ordered Hf0.5Ti0.5O2 in I-4m2, at a pressure of 5 GPa by GGA-PBE (remark: doubtful) => frequency of the lowest Γ-point optical mode (negative values denote imaginary frequencies) -99.45 cm^-1
Co2PtGe in Fm-3m by GGA-PBEsol => frequency of the lowest Γ-point optical mode (negative values denote imaginary frequencies) 121.0 cm^-1
sodium bismuth disulfide in P-6m2 by PET-OMAD-S (machine-learned potential) => frequency of the lowest Γ-point optical mode (negative values denote imaginary frequencies) -105.3 cm^-1
strontium titanium tin oxide Sr2TiSnO6 in I4/m, uniaxially strained by +1.6% along [100] by r²SCAN+rVV10 => frequency of the lowest Γ-point optical mode (negative values denote imaginary frequencies) -63.81 cm^-1
hexagonal-diamond germanium, +3% [1-100]/[0001] shear strain by GGA-PBE => frequency of the lowest Γ-point optical mode (negative values denote imaginary frequencies) 52.06 cm^-1
LuAlO3 in I4/mcm by GGA-PBE => frequency of the lowest Γ-point optical mode (negative values denote imaginary frequencies) -211.7 cm^-1
HfTi2Ni2Si3 in Pm by PET-OMat-S (machine-learned potential) => frequency of the lowest Γ-point optical mode (negative values denote imaginary frequencies) 95.74 cm^-1
diantimony tritelluride in R-3m, at a pressure of 2 GPa by PBE+D3 => frequency of the lowest Γ-point optical mode (negative values denote imaginary frequencies) 57.62 cm^-1
K2TeO3 in P-3, -3% biaxial strain in the (0001) plane by GGA-PBEsol => frequency of the lowest Γ-point optical mode (negative values denote imaginary frequencies) 73.69 cm^-1, ⟨ε_∞⟩ 2.985, orientationally averaged refractive index in the long-wavelength limit 1.728, birefringence Δn (n_e − n_o) -0.063
yttrium ruthenium silicide YRu2Si2 in I4/mmm by r2SCAN meta-GGA => frequency of the lowest Γ-point optical mode (negative values denote imaginary frequencies) 139.7 cm^-1
MnFePt2Ni4 intermetallic in Pmmm by PET-OMat-S (machine-learned potential) => frequency of the lowest Γ-point optical mode (negative values denote imaginary frequencies) 99.54 cm^-1
PdNiZn2 intermetallic in Pmmm, +1.2% [100]/[001] shear strain by GGA-PBE => frequency of the lowest Γ-point optical mode (negative values denote imaginary frequencies) 124.6 cm^-1